We ran r2SCAN + Boltzmann transport with a constant mean free path on Pd2CaSi2 [#139] (after r2SCAN structural relaxation) (remark: this method missed its lab check; a component's sign depends on the scattering that is assumed; the bands' parts of the mean Hall coefficient nearly cancel, so unequal scattering could change even its sign) and found that its low-field Hall coefficient R0 for H ∥ a at T = 295 K is 0.431 ×10⁻¹⁰ m³/C, its ordinary Hall resistivity per unit field ρH/B at 295 K for weak B along c (negative for electron-like conduction) is 0.560 ×10⁻¹⁰ m³/C and its direction-averaged ordinary low-field Hall coefficient RH at 295 K (negative for electrons) is 0.474 ×10⁻¹⁰ m³/C. We ran r2SCAN + spin-orbit coupling + Boltzmann transport with a constant relaxation time on PdBiSe [#198] (after r2SCAN structural relaxation) (remark: the same calculation in r2SCAN missed its lab check on Hall coefficients for a constant mean free path; the mean Hall coefficient's sign depends on the scattering that is assumed) and found that its low-field Hall coefficient R0 at T = 295 K is -7.18 ×10⁻¹⁰ m³/C. We ran r2SCAN + Boltzmann transport with a constant relaxation time on AuCd3 [P63cm] (r2SCAN structure) (remark: this method missed its lab check on Hall coefficients for a constant mean free path) and found that its low-field Hall coefficient R0 for H ∥ a at T = 295 K is 2.21 ×10⁻¹⁰ m³/C, its ordinary Hall resistivity per unit field ρH/B at 295 K for weak B along c (negative for electron-like conduction) is -0.050 ×10⁻¹⁰ m³/C and its direction-averaged ordinary low-field Hall coefficient RH at 295 K (negative for electrons) is 1.46 ×10⁻¹⁰ m³/C. We ran LAK + Boltzmann transport with a constant relaxation time on InAg2Mg [#225] (after r2SCAN structural relaxation) (remark: the same calculation in r2SCAN missed its lab check on Hall coefficients for a constant mean free path; the lattice has imaginary phonons at 295 K in one or more functionals) and found that its low-field Hall coefficient R0 at T = 295 K is 1.57 ×10⁻¹⁰ m³/C. We ran PBEsol + Boltzmann transport with a constant relaxation time on PdHf2 [#227] (after r2SCAN structural relaxation) (remark: the same calculation in r2SCAN missed its lab check on Hall coefficients for a constant mean free path; it has a gap, or nearly one, in some functional, so may be no metal) and found that its low-field Hall coefficient R0 at T = 295 K is 5.56 ×10⁻¹⁰ m³/C. We ran r2SCAN + Boltzmann transport with a constant relaxation time on Zr3Au2Al [Fd-3m] (r2SCAN structure) (remark: this method missed its lab check on Hall coefficients for a constant mean free path) and found that its low-field Hall coefficient R0 at T = 295 K is 14.7 ×10⁻¹⁰ m³/C. When La2B3Cl [#187] (after r2SCAN structural relaxation) is calculated with r2SCAN + Boltzmann transport with a constant relaxation time (remark: this method missed its lab check on Hall coefficients for a constant mean free path; the mean Hall coefficient's sign depends on the scattering that is assumed), the low-field Hall coefficient R0 for H ∥ a at T = 295 K is 5.71 ×10⁻¹⁰ m³/C, the ordinary Hall resistivity per unit field ρH/B at 295 K for weak B along c (negative for electron-like conduction) is 31.9 ×10⁻¹⁰ m³/C and the direction-averaged ordinary low-field Hall coefficient RH at 295 K (negative for electrons) is 14.5 ×10⁻¹⁰ m³/C. When Ir2CaGe2 [#139] (after r2SCAN structural relaxation) is calculated with PBEsol + Boltzmann transport with a constant relaxation time (remark: the same calculation in r2SCAN missed its lab check on Hall coefficients for a constant mean free path), the low-field Hall coefficient R0 for H ∥ a at T = 295 K is 3.82 ×10⁻¹⁰ m³/C, the ordinary Hall resistivity per unit field ρH/B at 295 K for weak B along c (negative for electron-like conduction) is -0.258 ×10⁻¹⁰ m³/C and the direction-averaged ordinary low-field Hall coefficient RH at 295 K (negative for electrons) is 2.46 ×10⁻¹⁰ m³/C. When B2 TlLa is calculated with RPBE + Boltzmann transport with electron-phonon scattering (remark: the same calculation in r2SCAN missed its lab check on Hall coefficients for a constant mean free path), the low-field Hall coefficient R0 at T = 295 K is -9.66 ×10⁻¹⁰ m³/C and the phonon-limited μH(295 K) is 19 cm2/V·s. When SrNi2P4 [Fddd] (r2SCAN structure, axes a < b < c) is calculated with r2SCAN + Boltzmann transport with a constant relaxation time (remark: this method missed its lab check on Hall coefficients for a constant mean free path), the low-field Hall coefficient R0 for H ∥ a at T = 295 K is 0.929 ×10⁻¹⁰ m³/C, the ordinary RH at 295 K (H ∥ b, low-field limit, negative if electron-like) is -5.36 ×10⁻¹⁰ m³/C, the ordinary Hall resistivity per unit field ρH/B at 295 K for weak B along c (negative for electron-like conduction) is 4.48 ×10⁻¹⁰ m³/C and the direction-averaged ordinary low-field Hall coefficient RH at 295 K (negative for electrons) is 0.019 ×10⁻¹⁰ m³/C. When La2TeI2 [R-3m] (r2SCAN structure) is calculated with r2SCAN + Boltzmann transport with a constant relaxation time (remark: this method missed its lab check on Hall coefficients for a constant mean free path; without dispersion, so weakly bound layers or chains may lie too far apart; the mean Hall coefficient's sign depends on the scattering that is assumed; so anisotropic that a polycrystal's value can lie far from the mean; numerically unsure, as it hardly conducts in one direction), the low-field Hall coefficient R0 for H ∥ a at T = 295 K is 7.08 ×10⁻¹⁰ m³/C, the ordinary Hall resistivity per unit field ρH/B at 295 K for weak B along c (negative for electron-like conduction) is -0.804 ×10⁻¹⁰ m³/C and the direction-averaged ordinary low-field Hall coefficient RH at 295 K (negative for electrons) is 4.45 ×10⁻¹⁰ m³/C. We ran PBEsol + Boltzmann transport with a constant mean free path on GaCuHf [#194] (after r2SCAN structural relaxation) (remark: the same calculation in r2SCAN missed its lab check; the lattice has imaginary phonons at 295 K in one or more functionals) and found that its low-field Hall coefficient R0 for H ∥ a at T = 295 K is 0.915 ×10⁻¹⁰ m³/C, its ordinary Hall resistivity per unit field ρH/B at 295 K for weak B along c (negative for electron-like conduction) is 4.36 ×10⁻¹⁰ m³/C and its direction-averaged ordinary low-field Hall coefficient RH at 295 K (negative for electrons) is 2.06 ×10⁻¹⁰ m³/C. We ran r2SCAN + Boltzmann transport with a constant mean free path on half-Heusler BiCuMg (after r2SCAN structural relaxation) (remark: this method missed its lab check; the bands' parts of the mean Hall coefficient nearly cancel, so unequal scattering could change even its sign) and found that its low-field Hall coefficient R0 at T = 295 K is 1.53 ×10⁻¹⁰ m³/C. When IrZr [#63] (r²SCAN geometry, a < c < b setting) is calculated with LAK + Boltzmann transport with a constant mean free path (remark: the same calculation in r2SCAN missed its lab check; a component's sign depends on the scattering that is assumed; so anisotropic that a polycrystal's value can lie far from the mean), the low-field Hall coefficient R0 for H ∥ a at T = 295 K is 11.1 ×10⁻¹⁰ m³/C, the ordinary RH at 295 K (H ∥ b, low-field limit, negative if electron-like) is 1.37 ×10⁻¹⁰ m³/C, the ordinary Hall resistivity per unit field ρH/B at 295 K for weak B along c (negative for electron-like conduction) is 3.86 ×10⁻¹⁰ m³/C and the direction-averaged ordinary low-field Hall coefficient RH at 295 K (negative for electrons) is 5.44 ×10⁻¹⁰ m³/C. We ran PBEsol + Boltzmann transport with a constant mean free path on Zr3O [#155] (after r2SCAN structural relaxation) (remark: the same calculation in r2SCAN missed its lab check; so anisotropic that a polycrystal's value can lie far from the mean) and found that its low-field Hall coefficient R0 for H ∥ a at T = 295 K is -2.54 ×10⁻¹⁰ m³/C, its ordinary Hall resistivity per unit field ρH/B at 295 K for weak B along c (negative for electron-like conduction) is 7.40 ×10⁻¹⁰ m³/C and its direction-averaged ordinary low-field Hall coefficient RH at 295 K (negative for electrons) is 0.775 ×10⁻¹⁰ m³/C. When Hf3As2 [#62] (structure optimized with r2SCAN, axes chosen so that a > c > b) is calculated with LAK + Boltzmann transport with a constant mean free path (remark: the same calculation in r2SCAN missed its lab check), the low-field Hall coefficient R0 for H ∥ a at T = 295 K is -6.25 ×10⁻¹⁰ m³/C, the ordinary RH at 295 K (H ∥ b, low-field limit, negative if electron-like) is -22.5 ×10⁻¹⁰ m³/C, the ordinary Hall resistivity per unit field ρH/B at 295 K for weak B along c (negative for electron-like conduction) is -1.57 ×10⁻¹⁰ m³/C and the direction-averaged ordinary low-field Hall coefficient RH at 295 K (negative for electrons) is -10.1 ×10⁻¹⁰ m³/C. When Cu4BaAs2 [#166] (after r2SCAN structural relaxation) is calculated with HSE06 + Boltzmann transport with a constant relaxation time (remark: the same calculation in r2SCAN missed its lab check on Hall coefficients for a constant mean free path), the low-field Hall coefficient R0 for H ∥ a at T = 295 K is -15.6 ×10⁻¹⁰ m³/C, the ordinary Hall resistivity per unit field ρH/B at 295 K for weak B along c (negative for electron-like conduction) is 18.9 ×10⁻¹⁰ m³/C and the direction-averaged ordinary low-field Hall coefficient RH at 295 K (negative for electrons) is -4.07 ×10⁻¹⁰ m³/C. When Sc6Pb5 [Ibam] (r2SCAN structure, axes c < a < b) is calculated with r2SCAN + spin-orbit coupling + Boltzmann transport with a constant relaxation time (remark: the same calculation in r2SCAN missed its lab check on Hall coefficients for a constant mean free path; a component's sign depends on the scattering that is assumed), the low-field Hall coefficient R0 for H ∥ a at T = 295 K is 25.8 ×10⁻¹⁰ m³/C, the ordinary RH at 295 K (H ∥ b, low-field limit, negative if electron-like) is 2.42 ×10⁻¹⁰ m³/C, the ordinary Hall resistivity per unit field ρH/B at 295 K for weak B along c (negative for electron-like conduction) is -11.4 ×10⁻¹⁰ m³/C and the direction-averaged ordinary low-field Hall coefficient RH at 295 K (negative for electrons) is 5.60 ×10⁻¹⁰ m³/C. We ran r2SCAN + Boltzmann transport with a constant relaxation time on GaPt [#198] (after r2SCAN structural relaxation) (remark: this method missed its lab check on Hall coefficients for a constant mean free path) and found that its low-field Hall coefficient R0 at T = 295 K is 7.50 ×10⁻¹⁰ m³/C. We ran HSE06 + Boltzmann transport with a constant relaxation time on InCa [#221] (after r2SCAN structural relaxation) (remark: the same calculation in r2SCAN missed its lab check on Hall coefficients for a constant mean free path; the lattice has imaginary phonons at 295 K in one or more functionals; the mean Hall coefficient's sign depends on the scattering that is assumed) and found that its low-field Hall coefficient R0 at T = 295 K is -0.189 ×10⁻¹⁰ m³/C. When rock-salt HgTe [Fm-3m] (r2SCAN structure) is calculated with HSE06 + Boltzmann transport with a constant mean free path (remark: the same calculation in r2SCAN missed its lab check; without dispersion, so weakly bound layers or chains may lie too far apart; the lattice has imaginary phonons at 295 K in one or more functionals; the mean Hall coefficient's sign depends on the scattering that is assumed), the low-field Hall coefficient R0 at T = 295 K is 2.48 ×10⁻¹⁰ m³/C. We ran r2SCAN + Boltzmann transport with a constant relaxation time on ullmannite-type PdSbS [#198] (after r2SCAN structural relaxation) (remark: this method missed its lab check on Hall coefficients for a constant mean free path; the mean Hall coefficient's sign depends on the scattering that is assumed) and found that its low-field Hall coefficient R0 at T = 295 K is -10.7 ×10⁻¹⁰ m³/C. We ran r2SCAN + Boltzmann transport with a constant relaxation time on Bi2Pd2Sr [#11] (relaxed using the r2SCAN functional, b the shortest axis and c the longest) (remark: this method missed its lab check on Hall coefficients for a constant mean free path; without dispersion, so weakly bound layers or chains may lie too far apart; a component's sign depends on the scattering that is assumed; so anisotropic that a polycrystal's value can lie far from the mean) and found that its direction-averaged ordinary low-field Hall coefficient RH at 295 K (negative for electrons) is 3.84 ×10⁻¹⁰ m³/C. We ran LAK + Boltzmann transport with a constant mean free path on Cr5B3 [I4/mcm] (r2SCAN structure) (remark: the same calculation in r2SCAN missed its lab check) and found that its low-field Hall coefficient R0 for H ∥ a at T = 295 K is -1.18 ×10⁻¹⁰ m³/C, its ordinary Hall resistivity per unit field ρH/B at 295 K for weak B along c (negative for electron-like conduction) is -2.34 ×10⁻¹⁰ m³/C and its direction-averaged ordinary low-field Hall coefficient RH at 295 K (negative for electrons) is -1.57 ×10⁻¹⁰ m³/C.